Simulation summary

wurtzite AlN (P6_3mc), Mg–Hf complex (Mg_Al–Hf_Al), charge -1, spin 1/2, about Cs symmetry, nucleus: Al with 4 N at 1.87 to 1.91 Å, 3.25 Å from the atom with the most spin / DD-PBE0 on HSE06 geometries / quadrupole coupling constant CQ(²⁷Al) 3.30 MHz / net spin within the atom's Voronoi cell 0.011 electrons